Computed values

## amorphous InGaZnO4 of low density (4.75 g/cm³), Ga atom (bonded to 4 O; 3.58 Å from the defect) at an O vacancy (charge +2; the missing O was bonded to 2 In and 1 Zn; nearest metals In at 2.5 Å, Zn at 2.6 Å, In at 2.7 Å, Ga at 3.3 Å and Ga at 3.6 Å)
DFT (r2SCAN) results
remark: such values missed their lab check; a learned potential made the glass; the structure isn't a minimum in HSE06; includes a lasting rearrangement of the glass
C_Q(⁷¹Ga): -22.4 MHz
EFG asymmetry parameter η: 0.43